First-principles data

- Sc5RhPd4 (space group P4/mmm), +2% (100) biaxial strain: LAK calculated band gap 0.00 eV
- MnRu2Ga (space group R-3m), +0.75% (10-10) biaxial strain: HSE06 hybrid DFT calculated band gap 0.00 eV
- Ta2Si5C4Ge3 (space group R3m), at 1 GPa: r2SCAN meta-GGA calculated band gap 0.00 eV
- ZnIrH6 (space group R-3): r2SCAN meta-GGA calculated band gap 0.00 eV
- TaMnCoAl (space group F-43m), +1.6% biaxial strain in the (110) plane: DFT (PBEsol) calculated band gap 0.00 eV
- Sr6Ca6SnSi5 (space group P-6), +0.75% biaxial strain in the (0001) plane: PBE0 calculated band gap 1.00 eV
- BaSrZr2O6 (space group Imm2), +2% uniaxial deformation along [100], cell otherwise fixed: DFT (PBEsol) calculated band gap 3.40 eV
- Zn5In2S8 (space group I-4m2), +1.6% uniaxial deformation along [110], cell otherwise fixed: DFT (PBEsol) calculated band gap 1.46 eV [measured: unstrained Zn5In2S8 (hexagonal): band gap 2.84 eV]
- PbMg4S3Se2 (space group Imm2): HSE06 hybrid DFT calculated band gap 2.21 eV
- Ca2Pd2Sn3Pb (space group Cm), on the lattice of Ca2Pd2Sn3Ge: DFT (PBEsol) calculated band gap 0.00 eV
- WAs (space group I41md): DFT (PBEsol) calculated band gap 0.00 eV
- SrLa2HfO6 (space group R-3): DFT (PBEsol) calculated band gap 4.00 eV
- Cr2OSeBr2 (space group Pmmn), at 1 GPa: rVV10 calculated band gap 0.00 eV
- Lu2Cu2SrPbSe6 (space group Amm2): AM05 calculated band gap 1.30 eV
- C6H9N3O2 (space group P21): DFT-LDA calculated band gap 4.21 eV
- Pb3Zn3S2Te4 (space group P4mm): r2SCAN meta-GGA calculated band gap 0.00 eV